trigonal In$_{3}$AlGa$_{2}$Sb$_{6}$ in P31m / MACE-MPA-0 (machine-learned potential) / Hill shear modulus: 21.40 GPa / aggregate Young's modulus Y (VRH): 55.32 GPa / highest Gamma-point phonon wavenumber of the calculated cell: 281.3 cm⁻¹ / ΔH$_{mix}$ relative to InGaSb$_{2}$ (P3m1) and InAlSb$_{2}$ (P3m1): -2.083 meV/atom / ν (Hill average): 0.293 / empirical-model Hv: 3.231 GPa
Mg3HfNi4 in P4/mmm, (110) surface, 8.7 Å film / HSE06 / calculated energy band gap: 0.00 eV
Au3Ag3Al2 in P-62m, Cu substituting for Au, 1 in 9 / r²SCAN / electronic DOS in a window of about ±0.4 eV centered on the Fermi energy: 0.203 states/eV per atom
orthorhombic W$_{2}$NiB$_{2}$ in Immm, (010) surface plane, 9.1 Å thick film / r²SCAN / electronic DOS in a window of about ±0.2 eV centered on the Fermi energy: 0.326 states/eV per atom
rhombohedral In$_{4}$Ga$_{3}$Sb$_{7}$ in R3, Se$_\text{Sb}$ center (site 2 of 3), substitution level 1/14 / r²SCAN / calculated HOMO-LUMO energy gap ΔE$_{HL}$: 0.000 eV
tetragonal HfIrAl$_{5}$ in P4/mmm, neutral Ir$_\text{Al}$ center (11-fold site), supercell size: 56 atoms, reference: pure elements / PET-OMat-S (machine-learned potential) / defect formation enthalpy ΔH$_{f}$: -0.31 eV
tetragonal Au$_{6}$Cu in I4/mmm / HSE06 / calculated energy band gap: 0.00 eV
rhombohedral Sr$_{2}$MgRhO$_{6}$ in R$\bar{3}$ / r²SCAN (remark: not the ground state) / unit-cell edge length a: 5.582 Å / c: 13.52 Å
rhombohedral Sc$_{4}$AgIn$_{2}$Ga in R$\bar{3}$m, (10$\bar{1}$0) surface plane, 4.2 Å thick film / PBEsol / E$_{vac}$ − E$_{F}$: 3.65 eV
monoclinic PbCd$_{2}$SeTe$_{2}$ in Cm, (010) surface plane, 11.3 Å thick film / PBEsol / valence band maximum below the vacuum level: 4.95 eV
Ag2ZnIn2S5 in Cm, (010) surface, 7.9 Å film / r²SCAN / surface formation energy: 0.45 J/m^2
rhombohedral SrAsH in R3m, neutral O$_\text{i}$ center, simulation box of 48 atoms / GW (G₀W₀@PBEsol) / calculated largest gap near E$_{F}$: 1.364 eV / calculated HOMO-LUMO energy gap ΔE$_{HL}$: 1.364 eV